{"formula": "RhLa2Si3", "sg": "No. 191", "case": "aluminum incorporated on the silicon sublattice (Al_Si), 1 in every 12 substituted", "xc": "r2SCAN+SOC", "electronic DOS in a window of about ±0.4 eV centered on the Fermi energy [states/eV per atom]": 0.466}
{"formula": "RhLaSi2", "sg": "No. 15", "case": "yttrium incorporated on the lanthanum sublattice (Y_La), 1 in every 8 substituted", "xc": "r²SCAN", "electronic DOS in a window of about ±0.4 eV centered on the Fermi energy [states/eV per atom]": 0.496}
{"formula": "Y4InS2", "sg": "P21/m", "case": "Ge substituting for In, 1 in 4", "xc": "GGA-PBEsol", "electronic DOS in a window of about ±0.4 eV centered on the Fermi energy [states/eV per atom]": 0.632}
{"formula": "W6SrS8", "sg": "No. 148", "xc": "GGA-PBEsol", "electronic DOS in a window of about ±0.4 eV centered on the Fermi energy [states/eV per atom]": 0.520}
{"formula": "Sn3Pd12Mo", "sg": "No. 123", "case": "gallium incorporated on the tin sublattice (Ga_Sn) (site 1 of 2), 1 in every 6 substituted", "xc": "MS0", "electronic DOS in a window of about ±0.4 eV centered on the Fermi energy [states/eV per atom]": 0.427, "spin polarisation of the electronic states near the Fermi level [%]": 19.66, "net spin magnetisation per cell [μ_B]": 2.147, "highest spin moment of any atom [μ_B]": 0.942}
{"formula": "Sn3TeSe3", "sg": "No. 11", "case": "neutral selenium vacancy (V_Se) (4-fold site), 28 atoms/cell", "xc": "r²SCAN", "electronic DOS in a window of about ±0.4 eV centered on the Fermi energy [states/eV per atom]": 0.313}
{"formula": "MoTi2Si2", "sg": "No. 127", "case": "neutral molybdenum vacancy (V_Mo), 40 atoms/cell", "xc": "LDA", "electronic DOS in a window of about ±0.4 eV centered on the Fermi energy [states/eV per atom]": 0.546}
{"formula": "Cu4Pd3AgHf4", "sg": "No. 107", "xc": "optB86b-vdW", "electronic DOS in a window of about ±0.4 eV centered on the Fermi energy [states/eV per atom]": 0.423}
{"formula": "Cd5Rh2", "sg": "No. 55", "case": "neutral argon at an interstitial site (Ar_i), 28 atoms/cell", "xc": "vdW-DF3-opt2", "electronic DOS in a window of about ±0.4 eV centered on the Fermi energy [states/eV per atom]": 0.381}
{"formula": "Nb3Ir", "sg": "Pm-3n", "case": "As substituting for Ir, 1 in 8", "xc": "GGA-PBEsol", "electronic DOS in a window of about ±0.4 eV centered on the Fermi energy [states/eV per atom]": 0.773}
{"formula": "GaCu4Pd7", "sg": "No. 164", "xc": "r²SCAN", "remark": "doubtful: the average over energy may be far from the value at the Fermi level itself, and can even change the other way", "electronic DOS in a window of about ±0.4 eV centered on the Fermi energy [states/eV per atom]": 0.566}
{"formula": "NpSi3", "sg": "No. 123", "case": "titanium incorporated on the neptunium sublattice (Ti_Np), 1 in every 8 substituted", "xc": "GGA-PBEsol", "electronic DOS in a window of about ±0.4 eV centered on the Fermi energy [states/eV per atom]": 1.087, "spin polarisation of the electronic states near the Fermi level [%]": 9.21, "net spin magnetisation per cell [μ_B]": 2.869, "highest spin moment of any atom [μ_B]": 2.367}
{"formula": "AlAu4Ba2Ge3", "sg": "No. 115", "xc": "HISS", "electronic DOS in a window of about ±0.4 eV centered on the Fermi energy [states/eV per atom]": 0.355}
{"formula": "Co2CaSiP", "sg": "No. 107", "case": "neutral silicon vacancy (V_Si), 25 atoms/cell", "xc": "TM", "electronic DOS in a window of about ±0.4 eV centered on the Fermi energy [states/eV per atom]": 0.567}
{"formula": "VMg2O4", "sg": "No. 227", "xc": "v2-sregTM", "electronic DOS in a window of about ±0.4 eV centered on the Fermi energy [states/eV per atom]": 0.365, "spin polarisation of the electronic states near the Fermi level [%]": 100, "highest spin moment of any atom [μ_B]": 0.972}
{"formula": "InZr3N2", "sg": "No. 194", "case": "neutral nitrogen vacancy (V_N), 36 atoms/cell", "xc": "r2SCAN+D3(BJ)-ATM", "electronic DOS in a window of about ±0.4 eV centered on the Fermi energy [states/eV per atom]": 0.460}
{"formula": "W7Ti", "sg": "No. 123", "case": "neutral oxygen at an interstitial site (O_i), 32 atoms/cell", "xc": "GGA-PBEsol", "electronic DOS in a window of about ±0.4 eV centered on the Fermi energy [states/eV per atom]": 0.452}
{"formula": "Hg3Sr", "sg": "No. 194", "case": "barium incorporated on the strontium sublattice (Ba_Sr), 1 in every 6 substituted", "xc": "r²SCAN", "electronic DOS in a window of about ±0.4 eV centered on the Fermi energy [states/eV per atom]": 0.536}
{"formula": "ordered Zr0.5Ti0.5Te2", "sg": "No. 10", "case": "neutral zirconium on the titanium site (Zr_Ti), 24 atoms/cell", "xc": "HSE06+D3(BJ)", "electronic DOS in a window of about ±0.4 eV centered on the Fermi energy [states/eV per atom]": 0.242}
{"formula": "GaMo2B", "sg": "No. 194", "case": "neutral molybdenum vacancy (V_Mo), 32 atoms/cell", "xc": "rev-vdW-DF2", "electronic DOS in a window of about ±0.4 eV centered on the Fermi energy [states/eV per atom]": 0.447}
{"formula": "ordered TaWSe3.5Te0.5", "sg": "No. 6", "case": "niobium incorporated on the tantalum sublattice (Nb_Ta) (next to 5 Se and 1 Te), 1 in every 4 substituted", "xc": "BEEF-vdW", "electronic DOS in a window of about ±0.4 eV centered on the Fermi energy [states/eV per atom]": 0.458}
{"formula": "Zn2Ni3Y", "sg": "No. 65", "case": "neutral nickel vacancy (V_Ni) (12-fold site), 36 atoms/cell", "xc": "GGA-PBEsol", "electronic DOS in a window of about ±0.4 eV centered on the Fermi energy [states/eV per atom]": 0.633}
{"formula": "Nb2Hf2CN2", "sg": "No. 5", "xc": "r2SCAN+SOC", "electronic DOS in a window of about ±0.4 eV centered on the Fermi energy [states/eV per atom]": 0.396}
{"formula": "InAuMg", "sg": "No. 189", "case": "neutral magnesium on the gold site (Mg_Au) (next to 3 In and 6 Mg), 27 atoms/cell", "xc": "r²SCAN", "electronic DOS in a window of about ±0.4 eV centered on the Fermi energy [states/eV per atom]": 0.300}
{"formula": "Al2Ga6N5As3", "sg": "No. 1", "case": "neutral aluminum vacancy (V_Al) (next to 2 N), 32 atoms/cell", "xc": "HSE12s", "electronic DOS in a window of about ±0.4 eV centered on the Fermi energy [states/eV per atom]": 0.085}
{"formula": "Pd4Pt27Al", "sg": "No. 221", "xc": "r²SCAN", "electronic DOS in a window of about ±0.4 eV centered on the Fermi energy [states/eV per atom]": 1.328}
{"formula": "Zn4CuHf5", "sg": "No. 123", "xc": "BEEF-vdW", "electronic DOS in a window of about ±0.4 eV centered on the Fermi energy [states/eV per atom]": 0.678}
{"formula": "Nb5Si3", "sg": "No. 69", "xc": "HSE03", "electronic DOS in a window of about ±0.4 eV centered on the Fermi energy [states/eV per atom]": 0.342}
{"formula": "Ta2Zr", "sg": "No. 194", "case": "tungsten incorporated on the tantalum sublattice (W_Ta) (6-fold site), 1 in every 24 substituted", "xc": "r²SCAN", "electronic DOS in a window of about ±0.4 eV centered on the Fermi energy [states/eV per atom]": 1.379}
{"formula": "Mn4MoTi", "sg": "No. 216", "case": "niobium incorporated on the titanium sublattice (Nb_Ti), 1 in every 4 substituted", "xc": "LDA", "electronic DOS in a window of about ±0.4 eV centered on the Fermi energy [states/eV per atom]": 1.456}
{"formula": "Ni2MgP2", "sg": "No. 139", "case": "aluminum incorporated on the nickel sublattice (Al_Ni), 1 in every 10 substituted", "xc": "r2SCAN+rVV10", "electronic DOS in a window of about ±0.4 eV centered on the Fermi energy [states/eV per atom]": 0.310}
{"formula": "VW3S4Te4", "sg": "No. 156", "case": "arsenic incorporated on the tellurium sublattice (As_Te) (site 2 of 4), 1 in every 16 substituted", "xc": "HSE06+D3(BJ)", "electronic DOS in a window of about ±0.4 eV centered on the Fermi energy [states/eV per atom]": 0.101, "spin polarisation of the electronic states near the Fermi level [%]": -53.29, "net spin magnetisation per cell [μ_B]": 4.851, "highest spin moment of any atom [μ_B]": 1.406}